Simulation summary

tetragonal YRu4P2 in P4_2/mnm, (001) slab, 5.6 Å thick film | r²SCAN | average nearest-neighbor distance 2.397 Å | z_max − z_min of the slab's atomic positions 3.736 Å | shortest interatomic distance d_min 2.300 Å
rhombohedral GaAl4P2As3 in R3m, neutral missing arsenic atom (v_As) (site 3 of 3), 70 atoms per supercell | DD-RSH-CAM (remark: doubtful) | net μ_spin per cell 1 μB
Nb2PdPtGe2 in Pmc21 | HSEsol | atomic volume 15.4 Å³/atom
monoclinic Mg2IrZn2 in C2/c | HSEsol | density of states within about 0.4 eV of the Fermi energy 0.279 states/eV per atom
GaAlNAs in P2221 | r²SCAN | atomic volume 16.0 Å³/atom
YSi2 in P6/mmm, Mg substituting for Si, 1 in 16 | PBEsol | density of states within about 0.4 eV of the Fermi energy 0.468 states/eV per atom
SnPt3S8, neutral S vacancy (site 2 of 4) in a sheet, 36-atom cell, from the pure elements | HSE06 | E_f 2.12 eV
trigonal V2W7 in P-3m1 | mBEEF | density of states within about 0.4 eV of the Fermi energy 0.435 states/eV per atom
open-framework silicon (Si24) in Cmcm, substitutional beryllium impurity (Be_Si) (site 2 of 3), 1.67% Be-doped | TPSSh | net μ_spin per cell 0.000 μB | highest spin moment of any atom 0.077 μB
hexagonal Zr6MnIn2 in P-62m | r²SCAN | lattice constant a 8.137 Å | lattice parameter c 3.389 Å
α-tungsten(VI) oxide in P4/ncc, (101) slab, 6.6 Å thick film | r²SCAN (remark: doubtful: it includes the strain energy of another functional's geometry) | surface energy σ 0.76 J m-2
Cs2PdTe2 in Immm, (010) surface, 16.4 Å film | HSE06 | average nearest-neighbor distance 3.077 Å | z_max − z_min of the slab's atomic positions 15.65 Å | shortest interatomic distance d_min 2.664 Å